Compound  Space group  Functional  Remark  Energy relative to the Pnma phase [meV atom⁻¹]
CSe2 (carbon diselenide)  P-3m1  mBEEF  doubtful: it includes the strain energy of another functional's geometry  920.5
TaCo  Immm  LDA (VWN)  doubtful: it includes the strain energy of another functional's geometry  56.97